Simulation summary

* NiCl₂ surface with (101̄4) orientation, reaction Ni* + 2 Cl* + 2 CH3SH(g) → Ni vacancy + Ni(SCH3)2(g) + 2 HCl(g) at a top Ni atom (originally bonded to 5 Cl), surface unit cell of 1.44 nm²: rev-vdW-DF2//r2SCAN+rVV10 (remark: r2SCAN+rVV10 missed its lab check on which materials etch; another spin state is close in energy; its electronic state is in doubt) ΔE_rxn per atom removed (overall reaction) 3.39 eV